Computed values

| Compound | Space group | Theory | Result |
|---|---|---|---|
| C13H11BrO5 | #2 | r²SCAN+rVV10 | field gradient Vzz (Br) 75.0 ×10²¹ V/m²; field gradient's asymmetry (Br) 0.09; quadrupole coupling size (Br) 560 MHz; highest NQR line (Br) 280 MHz |
| MoSi2O6 | #15 | r²SCAN+U | field gradient Vzz (Mo) -14.7 ×10²¹ V/m²; field gradient's asymmetry (Mo) 0.19; quadrupole coupling size (Mo) 7.82 MHz; highest NQR line (Mo) 2.33 MHz; field gradient Vzz (Si) 2.79 ×10²¹ V/m²; field gradient's asymmetry (Si) 0.37 |
| Ba2Mg4AgIn3 | #115 | r²SCAN | field gradient Vzz (Ba) -3.16 ×10²¹ V/m²; field gradient's asymmetry (Ba) 0.68; quadrupole coupling size (Ba) 18.0 MHz; highest NQR line (Ba) 9.68 MHz; field gradient Vzz (Ag) 9.41 ×10²¹ V/m²; field gradient's asymmetry (Ag) 0.00 |
| SrY2Si6 | #191 | r²SCAN | field gradient Vzz (Sr) 1.04 ×10²¹ V/m²; field gradient's asymmetry (Sr) 0.00; quadrupole coupling size (Sr) 7.68 MHz; highest NQR line (Sr) 1.28 MHz; field gradient Vzz (Y) -1.86 ×10²¹ V/m²; field gradient's asymmetry (Y) 0.00 |
| RbMnHP3O10 | #15 | r²SCAN+U | field gradient Vzz (Rb) 6.05 ×10²¹ V/m²; field gradient's asymmetry (Rb) 0.18; quadrupole coupling size (Rb) 19.5 MHz; highest NQR line (Rb) 9.82 MHz; field gradient Vzz (Mn) -6.37 ×10²¹ V/m²; field gradient's asymmetry (Mn) 0.49 |
| YOS | #64 | r²SCAN | field gradient Vzz (Y) 6.56 ×10²¹ V/m²; field gradient's asymmetry (Y) 0.56; field gradient Vzz (O) 1.01 ×10²¹ V/m²; field gradient's asymmetry (O) 0.87; quadrupole coupling size (O) 0.626 MHz; highest NQR line (O) 0.169 MHz |
| RbK2PtO4 | #119 | r²SCAN | field gradient Vzz (Rb) -1.31 ×10²¹ V/m²; field gradient's asymmetry (Rb) 0.00; quadrupole coupling size (Rb) 4.24 MHz; highest NQR line (Rb) 2.12 MHz; field gradient Vzz (O) -8.90 ×10²¹ V/m²; field gradient's asymmetry (O) 0.03 |
| NaCd2CrF8 | #65 | r²SCAN+U | field gradient Vzz (Cr) 2.30 ×10²¹ V/m²; field gradient's asymmetry (Cr) 0.39; quadrupole coupling size (Cr) 8.34 MHz; highest NQR line (Cr) 4.27 MHz |